Computed values

formula, case, functional, remark, result
amorphous In-Ga-Zn-O (In:Ga:Zn = 2:1:2), "Zn atom (neighbours O at 1.91, 1.99 and 1.99 Å; H at 1.76 Å; nearest metal In at 2.93 Å; 1.76 Å from the defect) at an O vacancy with one H 3.3 Å away (charge 0; as H on metal; the missing O was bonded to 1 In, 1 Ga and 1 Zn; the metals nearest to the vacant site are In at 1.7 Å, Zn at 2.1 Å, In at 2.2 Å, Ga at 3.4 Å and In at 3.5 Å)", LAK on r2SCAN geometries, a learned potential made the glass; this form is never the stable one in HSE06, net s spin on the atom (in its PAW sphere) -0.003 electrons; net p spin on the atom (in its PAW sphere) -0.001 electrons; net d spin on the atom (in its PAW sphere) 0.010 electrons
amorphous In-Ga-Zn oxide (In:Ga:Zn = 5:1:6), "O atom (neighbours Zn at 1.94 Å (which has 4 O), Zn at 1.96 Å (4 O), In at 2.10 Å (6 O); 3.28 Å from the defect) at an O vacancy holding one H (charge 0; as H on metal; the missing O was bonded to 2 In and 2 Zn; nearest metals In at 1.7 Å, In at 2.1 Å, Zn at 2.5 Å, Zn at 2.7 Å and Zn at 2.9 Å)", r2SCAN, a learned potential made the glass; it may ionize in a larger cell; this form is never the stable one in HSE06, net s spin on the atom (in its PAW sphere) 0.004 electrons; net p spin on the atom (in its PAW sphere) 0.043 electrons
amorphous In-Ga-Zn-O (In:Ga:Zn = 2:3:1), "O atom (neighbours Ga at 1.86 Å (which has 3 O), Ga at 1.87 Å (4 O), In at 2.18 Å (5 O); 2.92 Å from the defect) at an O vacancy with one H 2.3 Å away (charge 0; as H on metal; the missing O was bonded to 2 Ga and 1 Zn; the metals nearest to the vacant site are Ga at 1.6 Å, Zn at 2.6 Å, Ga at 2.9 Å, Zn at 3.4 Å and Ga at 3.4 Å)", LAK on r2SCAN geometries, a learned potential made the glass; this form is never the stable one in HSE06, net s spin on the atom (in its PAW sphere) 0.009 electrons; net p spin on the atom (in its PAW sphere) 0.058 electrons
amorphous Ga-Zn mixed oxide with a molar Ga-to-Zn ratio of 5:1, "Ga atom (neighbours O at 1.87, 1.88 and 1.90 Å; nearest metal Ga at 2.86 Å; 1.7 Å from the defect) with the most spin in its sphere at an O vacancy with one H 2.9 Å away (charge 0; as H on metal; the missing O was bonded to 3 Ga; the metals nearest to the vacant site are Ga at 1.7 Å, Ga at 1.8 Å, Ga at 2.2 Å, Ga at 3.4 Å and Ga at 3.4 Å)", HSE06 on r2SCAN geometries, a learned potential made the glass; this form is never the stable one in HSE06, net s spin on the atom (in its PAW sphere) 0.124 electrons; net p spin on the atom (in its PAW sphere) 0.111 electrons; net d spin on the atom (in its PAW sphere) 0.013 electrons
low-density a-InGaZnO4 model with ρ = 4.75 g·cm⁻³, "In atom (neighbours O at 2.03, 2.12, 2.13 and 2.29 Å; H at 1.88 Å; nearest metal In at 3.10 Å; 1.88 Å from the defect) at an O vacancy holding one H (charge 0; as H on metal; the missing O was bonded to 3 In; nearest metals In at 2.3 Å, In at 2.3 Å, In at 3.0 Å, Zn at 3.2 Å and Ga at 3.2 Å)", HSE06 on r2SCAN geometries, a learned potential made the glass; this form is never the stable one in HSE06, net s spin on the atom (in its PAW sphere) -0.001 electrons; net p spin on the atom (in its PAW sphere) 0.001 electrons; net d spin on the atom (in its PAW sphere) 0.001 electrons
amorphous In-Ga-Zn-O (In:Ga:Zn = 1:1:2), "Ga atom (neighbours O at 1.82, 1.83 and 1.84 Å; nearest metal Zn at 2.82 Å; 1.81 Å from the defect) with the most spin in its sphere at an O vacancy with one H 3.4 Å away (charge 0; as H on metal; the missing O was bonded to 1 Ga and 3 Zn; the metals nearest to the vacant site are Zn at 1.8 Å, Ga at 1.8 Å, Zn at 2.9 Å, Zn at 3.4 Å and Zn at 3.4 Å)", r2SCAN, a learned potential made the glass; this form is never the stable one in HSE06, net s spin on the atom (in its PAW sphere) 0.049 electrons; net p spin on the atom (in its PAW sphere) 0.080 electrons; net d spin on the atom (in its PAW sphere) 0.015 electrons
amorphous In-Ga-Zn-O (In:Ga:Zn = 1:3:2), "O atom (neighbours Ga at 2.01 Å (which has 5 O), Zn at 2.04 Å (4 O), In at 2.20 Å (4 O), In at 2.20 Å (5 O); 3.93 Å from the defect) at an O vacancy holding one H (charge 0; as H on metal; the missing O was bonded to 1 In and 2 Ga; nearest metals Ga at 1.8 Å, Ga at 2.0 Å, In at 2.4 Å, Zn at 3.3 Å and In at 3.6 Å)", r2SCAN, a learned potential made the glass; this form is never the stable one in HSE06, net s spin on the atom (in its PAW sphere) 0.014 electrons; net p spin on the atom (in its PAW sphere) 0.099 electrons
amorphous Ga-Zn mixed oxide with a molar Ga-to-Zn ratio of 2:1, "Ga atom (neighbours O at 1.88, 1.92, 1.99 and 2.00 Å; nearest metal Ga at 2.91 Å; 1.65 Å from the defect) with the most spin in its sphere at an O vacancy (charge +1; the missing O was bonded to 2 Ga and 1 Zn; nearest metals Ga at 1.6 Å, Zn at 1.8 Å, Ga at 3.1 Å, Zn at 3.3 Å and Ga at 3.5 Å)", HSE06 on r2SCAN geometries, a learned potential made the glass; this form is never the stable one in HSE06, net s spin on the atom (in its PAW sphere) 0.120 electrons; net p spin on the atom (in its PAW sphere) 0.085 electrons; net d spin on the atom (in its PAW sphere) 0.009 electrons
amorphous In-Zn mixed oxide with a molar In-to-Zn ratio of 1:2, "H atom (neighbours Zn at 1.64 Å (which has 3 O), Zn at 1.73 Å (3 O); nearest O at 2.58 and 2.68 Å) at an O vacancy with one H 3.9 Å away (charge 0; as H on metal; the missing O was bonded to 1 In and 3 Zn; the metals nearest to the vacant site are In at 1.9 Å, Zn at 1.9 Å, In at 2.4 Å, In at 2.6 Å and Zn at 3.2 Å)", HSE06 on r2SCAN geometries, a learned potential made the glass; it may ionize in a larger cell; this form is never the stable one in HSE06, net s spin on the atom (in its PAW sphere) 0.002 electrons
amorphous Ga-Zn mixed oxide with a molar Ga-to-Zn ratio of 1:1, "O atom (neighbours Ga at 1.82 Å (which has 3 O), Zn at 1.90 Å (4 O), Ga at 1.96 Å (5 O); 3.02 Å from the defect) at an O vacancy holding one H (charge 0; as H on metal; the missing O was bonded to 1 Ga and 3 Zn; nearest metals Zn at 1.8 Å, Zn at 1.9 Å, Ga at 1.9 Å, Ga at 2.9 Å and Zn at 3.0 Å)", r2SCAN, a learned potential made the glass; it may ionize in a larger cell; this form is never the stable one in HSE06, net s spin on the atom (in its PAW sphere) 0.007 electrons; net p spin on the atom (in its PAW sphere) 0.042 electrons
amorphous In-Ga-Zn oxide (In:Ga:Zn = 1:2:1), "Ga atom (neighbours O at 1.83, 1.89 and 1.90 Å; H at 1.58 Å; nearest metal Zn at 3.04 Å; 1.58 Å from the defect) at an O vacancy holding one H (charge 0; as H on metal; the missing O was bonded to 2 Ga and 1 Zn; nearest metals Ga at 1.7 Å, Ga at 1.9 Å, Zn at 2.6 Å, Ga at 3.0 Å and Ga at 3.2 Å)", r2SCAN, a learned potential made the glass; it may ionize in a larger cell; this form is never the stable one in HSE06, net s spin on the atom (in its PAW sphere) 0.029 electrons; net p spin on the atom (in its PAW sphere) 0.028 electrons; net d spin on the atom (in its PAW sphere) 0.003 electrons
amorphous In-Zn mixed oxide with a molar In-to-Zn ratio of 1:1, "In atom (neighbours O at 2.05, 2.13 and 2.21 Å; nearest metal Zn at 2.95 Å; 2.86 Å from the defect) with the most spin in its sphere at an O vacancy holding one H (charge 0; as H on metal; the missing O was bonded to 2 In and 1 Zn; nearest metals Zn at 1.9 Å, In at 2.1 Å, In at 2.9 Å, In at 3.2 Å and In at 3.4 Å)", r2SCAN, a learned potential made the glass; it may ionize in a larger cell; this form is never the stable one in HSE06, net s spin on the atom (in its PAW sphere) 0.219 electrons; net p spin on the atom (in its PAW sphere) 0.096 electrons; net d spin on the atom (in its PAW sphere) -0.008 electrons